First-principles data

CaMgSi$_{2}$O$_{6}$ in the amorphous state, reaction Si-O + NH3 → Si-NH2 + H-O of one molecule with one Si-O bond, at one 1.68 Å bond picked as typical, with the attacked Si bonded to 4 O, and the leaving O to 2 Si and 1 Ca at angles of 89° and 124° to the bond by rev-vdW-DF2 on r2SCAN+rVV10 geometries (remark: barely checked against measurements; a learned potential made the glass; other bonds change too; probably about 0.2 eV too low, to judge by coupled cluster on molecules; the search is unsure in glasses with a metal; the highest of 2 saddles; includes a lasting rearrangement of the glass) -> ΔE‡ (relative to the separated gas molecule and glass) 1.91 eV
Hf$_{2}$Si$_{2}$O$_{5}$N$_{2}$ in the amorphous state, reaction Hf-O + NH3 → Hf-NH2 + H-O of one molecule with one Hf-O bond, at one 2.03 Å bond picked as typical, with the attacked Hf bonded to 5 O and 1 N, and the leaving O to 1 Si and 2 Hf at angles of 84° and 131° to the bond by PBE0-D3(BJ) on r2SCAN+rVV10 geometries (remark: barely checked against measurements; a learned potential made the glass; other bonds change too; probably about 0.2 eV too low, to judge by coupled cluster on molecules; the search is unsure in glasses with a metal; the attacked bond doesn't fully break) -> ΔE‡ (relative to the separated gas molecule and glass) 1.80 eV
La$_{2}$Si$_{2}$O$_{7}$ in the amorphous state, reaction Si-O + NH3 → Si-NH2 + H-O of one molecule with one Si-O bond, at one 1.64 Å bond picked for a low product, with the attacked Si bonded to 4 O, and the leaving O to 1 Si and 2 La at angles of 86° and 165° to the bond by rev-vdW-DF2 on r2SCAN+rVV10 geometries (remark: barely checked against measurements; a learned potential made the glass; other bonds change too; probably about 0.2 eV too low, to judge by coupled cluster on molecules; the search is unsure in glasses with a metal) -> ΔE‡ (relative to the separated gas molecule and glass) 1.65 eV
Si$_{4}$O$_{5}$N$_{2}$ in the amorphous state, reaction Si-O + HCl → Si-Cl + H-O of one molecule with one Si-O bond, at one 1.64 Å bond picked for a low transition state and for a low product, with the attacked Si bonded to 3 O and 1 N, and the leaving O to 2 Si at an angle of 94° to the bond by rev-vdW-DF2 on r2SCAN+rVV10 geometries (remark: barely checked against measurements; a learned potential made the glass; probably about 0.2 eV too low, to judge by coupled cluster on molecules) -> ΔE‡ (relative to the separated gas molecule and glass) 0.09 eV, reaction barrier measured from the molecule's most stable state beside the bond 0.54 eV